Computed values

Si: the Si(001) surface with 1 F, 1 Ge and 1 H added, and 1 Si removed, structure a2f45d | PBEsol | energy change from the start -3.88 eV
SiC: 4H-SiC with 2 C and 1 O added, and 1 Si removed, structure 36131b | PBEsol | energy change from the start -5.00 eV
polar orthorhombic HfO$_{2}$ in the −2 charge state with 1 Hf removed and 1 O, 1 Zr and 1 H added (configuration 570480) | PBEsol | energy change from the start 0.20 eV